{"formula": "cubic AlCdRhIr", "sg": "F-43m", "xc": "r2SCAN", "ΔEf [eV atom⁻¹]": -0.45}
{"formula": "GaAuBi2", "sg": "R3m", "case": "at 6 GPa", "xc": "r2SCAN-L", "volume [Å³ per atom]": 28.8}
{"formula": "trigonal MgSrO2", "sg": "P3121", "xc": "M06-SX", "calculated smallest valence-to-conduction band gap at the same k-point [eV]": 5.138}
{"formula": "L12 Pt3Fe", "sg": "Pm-3m", "case": "-0.8% biaxial strain parallel to (001)", "xc": "MVS", "remark": "not the ground state", "calculated electronic band gap [eV]": 0.00}
{"formula": "CsRbPb2F6", "sg": "Pm", "xc": "PBEsol", "softest optical mode frequency at q = 0 (negative if unstable) [cm⁻¹]": -29.48, "ε∞ (isotropic average)": 2.557, "mean long-wavelength refractive index": 1.599}
{"formula": "BaAg2Si2", "sg": "I4/mmm", "case": "+2% biaxial strain in the (110) plane", "xc": "PET-OMat-S (machine-learned potential)", "volume [Å³ per atom]": 22.6}
{"formula": "monoclinic Bi2BaS2O4", "sg": "C2", "xc": "SevenNet-0 (machine-learned potential)", "incompressibility [GPa]": 49}
{"formula": "AlB2-type ZrB2", "sg": "P6/mmm", "xc": "HSE06", "softest optical mode frequency at q = 0 (negative if unstable) [cm⁻¹]": 470.3}